crystal	space group	functional	remark	K_0 [GPa]
tetragonal BeHgGe2As4	I-42m, no. 121	PET-OMat-S (machine-learned potential)	-	60
orthorhombic Cd2PbS2Te	Imm2, no. 44	HISS	-	34
monoclinic Ca4Mg2SSe5	C2/m, no. 12	DFT (PBEsol)	-	56
tetragonal Cs2TeCl4I2	I4/mmm, no. 139	DFT (PBEsol)	-	11
orthorhombic BaCaBi2O4I2	Amm2, no. 38	DFT (PBEsol)	-	41
tetragonal Sn4Pb2SiC	I-4, no. 82	DFT-LDA	-	59
monoclinic BiGaS3	P21/m, no. 11	DFT (PBEsol)	-	22
tetragonal RbCoSe2	I-4m2, no. 119	PET-OMat-S (machine-learned potential)	-	38
monoclinic In4Se3S2	C2/m, no. 12	DFT (PBEsol)	-	47
tetragonal NbAu3	P4/mmm, no. 123	PET-OMat-S (machine-learned potential)	-	148
trigonal MgCd2HgSe4	P3m1, no. 156	DFT (PBEsol)	-	50
tetragonal MnNb2Rh3	P4/mmm, no. 123	DFT (PBEsol)	not the ground state	220
Ca2Rh3Ni2B4	Fmmm	DFT (PBEsol)	-	165
orthorhombic Sr2YScAg4Zn2	C222, no. 21	DFT (PBEsol)	-	55
cubic Ti2RuRh	Fm-3m, no. 225	DFT (PBEsol)	-	221
cubic ordered Hf0.5Zr0.5Al2	F-43m, no. 216	HSE06 hybrid DFT	-	123
orthorhombic BaReN3	Cmcm, no. 63	SevenNet-l3i5 (machine-learned potential)	-	73
tetragonal ordered SrBr0.5Cl1.5	P-4m2, no. 115	PET-OMAD-S (machine-learned potential)	-	35
trigonal HfTaGaC	P-3m1, no. 164	PET-MAD-S 1.6 (machine-learned potential)	-	160
tetragonal BaCaBiF	P4/nmm, no. 129	DFT (PBEsol)	-	33
trigonal LiPd2Au9	P-3m1, no. 164	DFT (PBEsol)	-	162
trigonal YInW2O8	P-3m1, no. 164	PET-OMat-S (machine-learned potential)	-	28
CaTaO3	P4/mbm	DFT-LDA	-	195
orthorhombic MoRuRhPt	Pmmm, no. 47	PET-OMat-S (machine-learned potential)	-	274